Simulation summary

- CdHg3SeS2Te (Cm): PET-MAD-S 1.6 (machine-learned potential) volume 29.1 Å³/atom